formula & system & method & remark & result \\
\hline
hydroxylated α-phase Al$_{2}$O$_{3}$(0001) at 15.3 bridging OH per nm² & reaction O-H* + O-AlH2(NEtMe2)* → (O)2AlH(NEtMe2)* + H2 (later ligand exchange; following O-H* + AlH3(NEtMe2) → O-AlH2(NEtMe2)* + H2; the grafted Al is bonded to one O and one OH of the surface), cell area 1.37 nm² & r2SCAN+rVV10 & the product probably has a lower form & zero-point energy correction to ΔE, products separated -0.25 eV \\
amorphous Ta3N5 & reaction Ta-N + HCl → Ta-Cl + H-N of one molecule with one Ta-N bond, at one 2.12 Å bond picked as typical, with the attacked Ta bonded to 6 N, and the leaving N to 4 Ta at angles of 88°, 99° and 171° to the bond & r2SCAN+rVV10 & a learned potential made the glass; other bonds change too; the molecule splits at another bond first; the attacked bond doesn't fully break & zero-point energy correction to the reaction energy (relative to the free gas and the empty glass) 0.16 eV \\
a-HfSiO$_{4}$ & reaction Si-O + H2S → Si-SH + H-O of one molecule with one Si-O bond, breaking one 1.6 Å bond, chosen for its low saddle-point energy, between an attacked Si with 4 O ligands and a leaving O linking 2 Si at an angle of 130° & r2SCAN+rVV10 & a learned potential made the glass; the molecule splits at another bond first; the attacked bond doesn't fully break & zero-point energy correction to the reaction energy (relative to the free gas and the empty glass) 0.16 eV \\
bare monoclinic ZrO2(001) & etch step ClF3(g) → ClF (near the surface, with no covalent bond to it) + 2 F (each on 2 Zr), with the surface's O-Zr and O-O formed (ClF3 breaking its Cl-F bond), 1.07 nm² cell & r2SCAN+rVV10 & other bonds change too; the surface is metastable, as it has a lower form & ZPE(product) − ZPE(separated reactants) 0.00 eV \\
clean Si(001)-(2×1) & reaction GeH3CH3(g) → GeH2CH3* + H* (dissociative adsorption) at facing atoms of two dimer rows (bare Si and bare Si), 2.36 nm² supercell & r2SCAN+rVV10 & a state with two lone dangling bonds may have a lower, spin-polarized form & ZPE contribution to the overall reaction energy, from the separated reactants to the product 0.04 eV \\
five-coordinate site of α-AlF$_{3}$(01-12) & ligand transfer F* + Al(C2H5)3 → C2H5* + AlF(C2H5)2, which hands C2H5 to a top Al atom (originally bonded to 5 F), 1.92 nm² supercell & r2SCAN+rVV10 & the product has a lower form & zero-point vibrational energy correction to the overall reaction energy, separated reactants to separated products -0.02 eV \\
fluorinated rutile SnO$_{2}$(110) surface with F coverage of 9.3 nm⁻² & ligand transfer F* + AlCl(CH3)2 → Cl* + AlF(CH3)2, which hands Cl to a top Sn atom (originally bonded to 5 O and 1 F), 1.29 nm² supercell & r2SCAN+rVV10 & other bonds change too; sensitive to the slab's thickness & zero-point vibrational energy correction to the overall reaction energy, separated reactants to separated products 0.00 eV \\
β-Si3N4(0001) with 6.0 F and 6.0 NH per nm² & etch step (*N)SiF3 + H(g) → *NH + SiF3(g) (H• breaking the last Si-N back bond, from the N side; once the site has reacted with 2 HF), 1.50 nm² cell & r2SCAN+rVV10 & - & zero-point contribution to ΔE$_{rxn}$ from separated reactants to separated products 0.23 eV \\
amorphous LaAlO3 & reaction Al-O + H2S → Al-SH + H-O of one molecule with one Al-O bond, at one 1.76 Å bond picked as typical, with the attacked Al bonded to 4 O, and the leaving O to 2 Al and 1 La at angles of 120° and 134° to the bond & r2SCAN+rVV10 & a learned potential made the glass; other bonds change too; the molecule falls apart with no barrier; the attacked bond doesn't fully break & zero-point energy correction to the reaction energy (relative to the free gas and the empty glass) 0.19 eV \\
(2×1) Ge(100) with one hydrogen atom chemisorbed on each atom of the surface dimers & etch step (*Ge)Ge(OH)3 + H2O(g) → *GeH + Ge(OH)4(g) (H2O breaking the last Ge-Ge back bond; once the site has reacted with 2 H2O), cell area 1.28 nm² & r2SCAN+rVV10 & may include the relief of strain in an etched pit & zero-point contribution to ΔE$_{rxn}$ from separated reactants to separated products -0.02 eV \\